Simulation summary

tetragonal lead titanate in P4mm, Ir-on-Pb substitution by DFT (r2SCAN) (remark: the spin is unsure) => local magnetic moment on the Ir atom in charge state +1, within its PAW sphere 1.39 μB, local magnetic moment on the Ir atom in charge state 0, within its PAW sphere 0.76 μB
tetragonal magnesium fluoride, Ir-on-Mg substitution by DFT (r2SCAN) (remark: the spin is unsure) => local magnetic moment on the Ir atom in charge state +2, within its PAW sphere 0.76 μB, local magnetic moment on the Ir atom in charge state 0, within its PAW sphere 0.84 μB, local magnetic moment on the Ir atom in charge state -1, within its PAW sphere 1.72 μB, local magnetic moment on the Ir atom in charge state -2, within its PAW sphere 0.87 μB